DFT results

O dangling bond backed by one Hf near the amorphous HfO2/monolayer WS2 interface, 2.0 Å into the amorphous HfO2 from interface 1; r²SCAN+rVV10 (remark: one site in one model; the same calculation in HSE06 missed its lab check); E_t − E_V (+1/-1, ML WS2): 0.05 eV